Simulation summary

triclinic GaSi₂PO₂N₄ (P1), temperature: 300; Boltzmann equation in PET-MAD, on a structure that the potential relaxed and DFT didn't; share of the lattice thermal conductivity that is tunnelling between modes at 300 K by the Boltzmann equation in a learned potential: 0.38 %; share of the heat-carrying phonons' scattering that is by four-phonon collisions at 300 K by the Boltzmann equation in a learned potential: 6.1 %; free path beyond which half of the heat is carried at 300 K by the Boltzmann equation in a learned potential: 153.8 nm; lattice thermal conductivity along a at 300 K by the Boltzmann equation in a learned potential: 33.74 W/(m K); lattice thermal conductivity along b at 300 K by the Boltzmann equation in a learned potential: 27.46 W/(m K); lattice thermal conductivity along c at 300 K by the Boltzmann equation in a learned potential: 32.55 W/(m K)
LaPtSbO6 (P312), temperature: 300; Boltzmann equation in PET-MAD, on a structure that the potential relaxed and DFT didn't; share of the lattice thermal conductivity that is tunnelling between modes at 300 K by the Boltzmann equation in a learned potential: 2.50 %; share of the heat-carrying phonons' scattering that is by four-phonon collisions at 300 K by the Boltzmann equation in a learned potential: 5.5 %; free path beyond which half of the heat is carried at 300 K by the Boltzmann equation in a learned potential: 25.3 nm; lattice thermal conductivity along a at 300 K by the Boltzmann equation in a learned potential: 7.83 W/(m K); lattice thermal conductivity along b at 300 K by the Boltzmann equation in a learned potential: 7.83 W/(m K); lattice thermal conductivity along c at 300 K by the Boltzmann equation in a learned potential: 4.80 W/(m K)
orthorhombic BeGa₂O₄ (Pnma), temperature: 300; Boltzmann equation in PET-MAD, on a structure that the potential relaxed and DFT didn't; share of the lattice thermal conductivity that is tunnelling between modes at 300 K by the Boltzmann equation in a learned potential: 5.00 %; share of the heat-carrying phonons' scattering that is by four-phonon collisions at 300 K by the Boltzmann equation in a learned potential: 4.0 %; free path beyond which half of the heat is carried at 300 K by the Boltzmann equation in a learned potential: 43.2 nm; lattice thermal conductivity along a at 300 K by the Boltzmann equation in a learned potential: 6.98 W/(m K); lattice thermal conductivity along b at 300 K by the Boltzmann equation in a learned potential: 10.81 W/(m K); lattice thermal conductivity along c at 300 K by the Boltzmann equation in a learned potential: 13.93 W/(m K)
rhombohedral NaBe₄Al₇O₁₅ (R3m), temperature: 300, grain: 20; Boltzmann equation in PET-MAD, on a structure that the potential relaxed and DFT didn't; share of the lattice thermal conductivity that is tunnelling between modes at 300 K by the Boltzmann equation in a learned potential: 11.28 %; share of the heat-carrying phonons' scattering that is by four-phonon collisions at 300 K by the Boltzmann equation in a learned potential: 7.4 %; free path beyond which half of the heat is carried at 300 K by the Boltzmann equation in a learned potential: 12.2 nm; lattice thermal conductivity along a at 300 K by the Boltzmann equation in a learned potential: 9.97 W/(m K); lattice thermal conductivity along b at 300 K by the Boltzmann equation in a learned potential: 9.97 W/(m K); lattice thermal conductivity along c at 300 K by the Boltzmann equation in a learned potential: 2.75 W/(m K)
cubic ZnS (F4̄3m), temperature: 300; Boltzmann equation in PET-MAD, on a structure that the potential relaxed and DFT didn't; share of the lattice thermal conductivity that is tunnelling between modes at 300 K by the Boltzmann equation in a learned potential: 1.21 %; share of the heat-carrying phonons' scattering that is by four-phonon collisions at 300 K by the Boltzmann equation in a learned potential: 23.2 %; free path beyond which half of the heat is carried at 300 K by the Boltzmann equation in a learned potential: 413.3 nm; lattice thermal conductivity along a at 300 K by the Boltzmann equation in a learned potential: 43.98 W/(m K); lattice thermal conductivity along b at 300 K by the Boltzmann equation in a learned potential: 43.98 W/(m K); lattice thermal conductivity along c at 300 K by the Boltzmann equation in a learned potential: 43.98 W/(m K) [observed: thermal conductivity 0.27 W/(cm K) (cubic, 300 K), thermal conductivity 0.26 W/(cm K) (zincblende, 300 K)]
rhombohedral NaAlO₂ (R3̄m), temperature: 300; Boltzmann equation in PET-MAD, on a structure that the potential relaxed and DFT didn't; share of the lattice thermal conductivity that is tunnelling between modes at 300 K by the Boltzmann equation in a learned potential: 1.14 %; share of the heat-carrying phonons' scattering that is by four-phonon collisions at 300 K by the Boltzmann equation in a learned potential: 6.9 %; free path beyond which half of the heat is carried at 300 K by the Boltzmann equation in a learned potential: 13.2 nm; lattice thermal conductivity along a at 300 K by the Boltzmann equation in a learned potential: 25.89 W/(m K); lattice thermal conductivity along b at 300 K by the Boltzmann equation in a learned potential: 25.89 W/(m K); lattice thermal conductivity along c at 300 K by the Boltzmann equation in a learned potential: 12.99 W/(m K)
rhombohedral VBO₃ (R3̄c), temperature: 300, grain: 50; Boltzmann equation in PET-OMat, on a structure that the potential relaxed and DFT didn't; share of the lattice thermal conductivity that is tunnelling between modes at 300 K by the Boltzmann equation in a learned potential: 1.63 %; share of the heat-carrying phonons' scattering that is by four-phonon collisions at 300 K by the Boltzmann equation in a learned potential: 4.3 %; free path beyond which half of the heat is carried at 300 K by the Boltzmann equation in a learned potential: 39.7 nm; lattice thermal conductivity along a at 300 K by the Boltzmann equation in a learned potential: 31.77 W/(m K); lattice thermal conductivity along b at 300 K by the Boltzmann equation in a learned potential: 31.77 W/(m K); lattice thermal conductivity along c at 300 K by the Boltzmann equation in a learned potential: 29.24 W/(m K)
Ac2O3 (P-3m1), temperature: 300; Boltzmann equation in PET-MAD, on a structure that the potential relaxed and DFT didn't; share of the lattice thermal conductivity that is tunnelling between modes at 300 K by the Boltzmann equation in a learned potential: 2.51 %; share of the heat-carrying phonons' scattering that is by four-phonon collisions at 300 K by the Boltzmann equation in a learned potential: 11.3 %; free path beyond which half of the heat is carried at 300 K by the Boltzmann equation in a learned potential: 23.5 nm; lattice thermal conductivity along a at 300 K by the Boltzmann equation in a learned potential: 6.62 W/(m K); lattice thermal conductivity along b at 300 K by the Boltzmann equation in a learned potential: 6.62 W/(m K); lattice thermal conductivity along c at 300 K by the Boltzmann equation in a learned potential: 4.75 W/(m K)
orthorhombic Cs₂SrSiTe₄ (P2₁2₁2₁), temperature: 300; Boltzmann equation in PET-MAD, on a structure that the potential relaxed and DFT didn't; share of the lattice thermal conductivity that is tunnelling between modes at 300 K by the Boltzmann equation in a learned potential: 56.29 %; share of the heat-carrying phonons' scattering that is by four-phonon collisions at 300 K by the Boltzmann equation in a learned potential: 12.1 %; free path beyond which half of the heat is carried at 300 K by the Boltzmann equation in a learned potential: 5.6 nm; lattice thermal conductivity along a at 300 K by the Boltzmann equation in a learned potential: 0.23 W/(m K); lattice thermal conductivity along b at 300 K by the Boltzmann equation in a learned potential: 0.20 W/(m K); lattice thermal conductivity along c at 300 K by the Boltzmann equation in a learned potential: 0.24 W/(m K)
AlN (P63mc), temperature: 300, grain: 20; Boltzmann equation in PET-MAD, on a structure that the potential relaxed and DFT didn't; share of the lattice thermal conductivity that is tunnelling between modes at 300 K by the Boltzmann equation in a learned potential: 0.00 %; share of the heat-carrying phonons' scattering that is by four-phonon collisions at 300 K by the Boltzmann equation in a learned potential: 2.0 %; free path beyond which half of the heat is carried at 300 K by the Boltzmann equation in a learned potential: 196.7 nm; lattice thermal conductivity along a at 300 K by the Boltzmann equation in a learned potential: 287.22 W/(m K); lattice thermal conductivity along b at 300 K by the Boltzmann equation in a learned potential: 287.22 W/(m K); lattice thermal conductivity along c at 300 K by the Boltzmann equation in a learned potential: 280.88 W/(m K) [observed: AlN (wurtzite, P63mc): thermal conductivity 260 W/(m K), thermal conductivity 180 W/(m K) (ceramic)]
monoclinic Cu₂MoO₄ (C2/c), temperature: 300; Boltzmann equation in PET-MAD, on a structure that the potential relaxed and DFT didn't; share of the lattice thermal conductivity that is tunnelling between modes at 300 K by the Boltzmann equation in a learned potential: 10.44 %; share of the heat-carrying phonons' scattering that is by four-phonon collisions at 300 K by the Boltzmann equation in a learned potential: 21.9 %; free path beyond which half of the heat is carried at 300 K by the Boltzmann equation in a learned potential: 8.1 nm; lattice thermal conductivity along a at 300 K by the Boltzmann equation in a learned potential: 5.29 W/(m K); lattice thermal conductivity along b at 300 K by the Boltzmann equation in a learned potential: 1.15 W/(m K); lattice thermal conductivity along c at 300 K by the Boltzmann equation in a learned potential: 1.72 W/(m K)
MgCo2As2O8 (Cmce), temperature: 300; Boltzmann equation in PET-OMat, on a structure that the potential relaxed and DFT didn't; share of the lattice thermal conductivity that is tunnelling between modes at 300 K by the Boltzmann equation in a learned potential: 7.00 %; share of the heat-carrying phonons' scattering that is by four-phonon collisions at 300 K by the Boltzmann equation in a learned potential: 4.0 %; free path beyond which half of the heat is carried at 300 K by the Boltzmann equation in a learned potential: 34.0 nm; lattice thermal conductivity along a at 300 K by the Boltzmann equation in a learned potential: 6.45 W/(m K); lattice thermal conductivity along b at 300 K by the Boltzmann equation in a learned potential: 6.04 W/(m K); lattice thermal conductivity along c at 300 K by the Boltzmann equation in a learned potential: 7.35 W/(m K)
trigonal LiCaInP₂ (P3m1), temperature: 300; Boltzmann equation in PET-MAD, on a structure that the potential relaxed and DFT didn't; share of the lattice thermal conductivity that is tunnelling between modes at 300 K by the Boltzmann equation in a learned potential: 1.04 %; share of the heat-carrying phonons' scattering that is by four-phonon collisions at 300 K by the Boltzmann equation in a learned potential: 5.5 %; free path beyond which half of the heat is carried at 300 K by the Boltzmann equation in a learned potential: 65.8 nm; lattice thermal conductivity along a at 300 K by the Boltzmann equation in a learned potential: 6.43 W/(m K); lattice thermal conductivity along b at 300 K by the Boltzmann equation in a learned potential: 6.43 W/(m K); lattice thermal conductivity along c at 300 K by the Boltzmann equation in a learned potential: 4.48 W/(m K)
cubic B₄AsP₃ (P4̄3m), temperature: 300; Boltzmann equation in PET-MAD, on a structure that the potential relaxed and DFT didn't; share of the lattice thermal conductivity that is tunnelling between modes at 300 K by the Boltzmann equation in a learned potential: 0.16 %; share of the heat-carrying phonons' scattering that is by four-phonon collisions at 300 K by the Boltzmann equation in a learned potential: 3.3 %; free path beyond which half of the heat is carried at 300 K by the Boltzmann equation in a learned potential: 900.7 nm; lattice thermal conductivity along a at 300 K by the Boltzmann equation in a learned potential: 345.89 W/(m K); lattice thermal conductivity along b at 300 K by the Boltzmann equation in a learned potential: 345.89 W/(m K); lattice thermal conductivity along c at 300 K by the Boltzmann equation in a learned potential: 345.89 W/(m K)
orthorhombic SrCaCdSb₂ (Cmc2₁), temperature: 300; Boltzmann equation in PET-MAD, on a structure that the potential relaxed and DFT didn't; share of the lattice thermal conductivity that is tunnelling between modes at 300 K by the Boltzmann equation in a learned potential: 13.84 %; share of the heat-carrying phonons' scattering that is by four-phonon collisions at 300 K by the Boltzmann equation in a learned potential: 8.3 %; free path beyond which half of the heat is carried at 300 K by the Boltzmann equation in a learned potential: 15.4 nm; lattice thermal conductivity along a at 300 K by the Boltzmann equation in a learned potential: 1.28 W/(m K); lattice thermal conductivity along b at 300 K by the Boltzmann equation in a learned potential: 0.75 W/(m K); lattice thermal conductivity along c at 300 K by the Boltzmann equation in a learned potential: 0.84 W/(m K)
SrAl2O4 (P21), temperature: 300; Boltzmann equation in PET-MAD, on a structure that the potential relaxed and DFT didn't; share of the lattice thermal conductivity that is tunnelling between modes at 300 K by the Boltzmann equation in a learned potential: 24.00 %; share of the heat-carrying phonons' scattering that is by four-phonon collisions at 300 K by the Boltzmann equation in a learned potential: 8.0 %; free path beyond which half of the heat is carried at 300 K by the Boltzmann equation in a learned potential: 13.1 nm; lattice thermal conductivity along a at 300 K by the Boltzmann equation in a learned potential: 2.66 W/(m K); lattice thermal conductivity along b at 300 K by the Boltzmann equation in a learned potential: 2.01 W/(m K); lattice thermal conductivity along c at 300 K by the Boltzmann equation in a learned potential: 2.30 W/(m K)